Formula, Symmetry, Case, Functional, Remark, Result
(112̄0)-oriented rhombohedral Co₂AgAl₄ surface, R3̄m, slab thickness = 7.0 Å, MACE-MPA-0 (machine-learned potential), -, surface energy 1.37 J/m^2
trigonal Si₃CGe₂, P3m1, "neutral Ge-site vacancy (VGe) (site 1 of 2), supercell size: 24 atoms, reference: pure elements", PET-MAD-S 1.6 (machine-learned potential), -, energy of formation 2.43 eV
orthorhombic InGa₂Al₄P₇, Imm2, "neutral Ga-on-P antisite defect (GaP) (site 2 of 7), supercell size: 28 atoms", r²SCAN, -, mean outward relaxation of the nearest neighbours around the defect 0.114 Å; largest displacement magnitude among host-lattice atoms 0.127 Å
orthorhombic Cs₂Mn₃Se₄, Ibam, "neutral Se-site vacancy (VSe), supercell size: 36 atoms, reference: pure elements", r²SCAN+rVV10, not the ground state; doubtful: it includes the strain energy of another functional's geometry, energy of formation 3.97 eV
Mo2RhNi, Pmmm, "neutral Rh vacancy, 32-atom cell", HSE12, -, "near-Fermi-level density of states (DOS, window half-width ≈ 0.4 eV) 0.497 states/eV per atom"
tetragonal SrAgCu, I4̄m2, -, GGA-PBEsol, without LO-TO splitting, highest-frequency Γ mode without LO–TO splitting 208 1/cm
MgSnP, R-3m, -, r²SCAN, -, "near-Fermi-level density of states (DOS, window half-width ≈ 0.2 eV) 0.014 states/eV per atom"
(100)-oriented monoclinic YInGaN₃ surface, P2₁, slab thickness = 10.6 Å, SCAN+rVV10, doubtful: it includes the strain energy of another functional's geometry, surface energy 1.81 J/m^2
AgHg2BSe4, I-4, "Au substituting for Ag, 1 in 4", r²SCAN, -, unit-cell edge length a 5.820 Å; cell length c 11.39 Å; average distance from the dopant site to its 4 nearest neighbors 2.596 Å; relative change in volume per atom -0.112 %
Sr2NiCu, -, "(10-10) film, about 7 Å thick (on the ordered crystal's own axes), with Co for the outermost Cu", GGA-PBEsol, -, mean nearest-neighbor separation 2.626 Å; thickness between the outermost atoms 5.784 Å; separation between a replacement atom and the closest atom in the rest of the thin film 2.285 Å
TaSn₂Se₆, -, free-standing 2D crystal, r²SCAN+SOC, -, vacuum work function 5.35 eV
rhombohedral KClF₂, R3̄m, -, GGA-PBEsol, -, electron effective mass 1.28 m₀
cubic CrMn₂Co, Fm3̄m, "Ni-for-Co substitution (NiCo), substituted fraction x = 1/8", r²SCAN, doubtful, unit-cell edge length a 5.892 Å; average distance from the dopant site to its 8 nearest neighbors 2.570 Å; relative change in volume per atom 0.616 %
tetragonal Ti₄Nb₄Zn, I4/mmm, -, PET-MAD-S 1.6 (machine-learned potential), -, ΔEf -0.05 eV per atom
(110)-oriented monoclinic Sc₃In₂Te₆ surface, C2/m, slab thickness = 5.9 Å, GGA-PBEsol, -, surface energy 0.46 J/m^2
hexagonal ZrTe, P6̄m2, -, rev-vdW-DF2, -, "near-Fermi-level density of states (DOS, window half-width ≈ 0.4 eV) 0.288 states/eV per atom"
orthorhombic MgScMoO₄, Imma, "Ta-for-Mo substitution (TaMo), 12.5% Ta substitution", r²SCAN, "doubtful: the cells may differ in a second way, such as a distortion that only some of them made, so their differences needn't come from the stated change", "near-Fermi-level density of states (DOS, window half-width ≈ 0.4 eV) 0.343 states/eV per atom"
CaNb2Ir2, I4/mmm, "Sc substituting for Nb, 1 in 10", r²SCAN, -, "near-Fermi-level density of states (DOS, window half-width ≈ 0.4 eV) 0.470 states/eV per atom"
(100)-oriented tetragonal Pd₇BiTe₂ surface, I4/mmm, slab thickness = 8.7 Å, r²SCAN+SOC, -, vacuum work function 4.57 eV
tetragonal YZr₄N₄, I4/m, "P-for-N substitution (PN), substituted fraction x = 1/16", r²SCAN, -, substitution energy E_sub 2.38 eV
LuCo3B2, P6/mmm, "neutral H interstitial, 36-atom cell, from the pure elements", PET-OMat-S (machine-learned potential), -, energy of formation 0.14 eV
PtSbSe, Pmn21, "(100) surface, 10.2 Å film", r²SCAN+D3(BJ), -, vacuum work function 4.79 eV
(001)-oriented orthorhombic SrLaAu₃ surface, Cmcm, slab thickness = 4.6 Å, r²SCAN, -, mean nearest-neighbor separation 2.939 Å; height difference between the highest and lowest nuclei in the film 2.852 Å; min. internuclear distance 2.824 Å
trigonal Ti₃Pd₄In₂, P3̄m1, -, SevenNet-l3i5 (machine-learned potential), -, ΔEf -0.56 eV per atom
(110)-oriented tetragonal Nb₂WCrC₂ surface, P4mm, slab thickness = 11.1 Å, GGA-PBEsol, -, surface energy 2.45 J/m^2
orthorhombic LaCuHf₂N₄, Cmcm, -, r²SCAN+SOC, -, ΔEf -1.51 eV per atom
monoclinic AgCuGa₂Se₂Te₂, C2, "I-for-Te substitution (ITe), substituted fraction x = 1/10", HSE, doubtful, substitution energy E_sub 1.12 eV
orthorhombic Ba₂PbF₆, Immm, -, GGA-PBEsol, -, isotropic aggregate VS 2.039 km s⁻¹; Debye temperature derived from elastic moduli 257.4 K
GeSi11, P31m, "neutral Ge-on-Si antisite (site 4 of 5), 36-atom cell, Si-rich", rev-vdW-DF2, doubtful: it includes the strain energy of another functional's geometry, energy of formation -0.19 eV
(110)-oriented orthorhombic Ir₂Ni₅Ga surface, Fmmm, slab thickness = 6.3 Å, r²SCAN, doubtful, vacuum work function 5.04 eV
(101̄0)-oriented hexagonal Ti₂Al surface, P6̄2m, slab thickness = 8.7 Å, MEAM (force field), -, surface energy 1.90 J/m^2
tetragonal HfAsP, P4/nmm, -, HISS, -, "near-Fermi-level density of states (DOS, window half-width ≈ 0.2 eV) 0.281 states/eV per atom"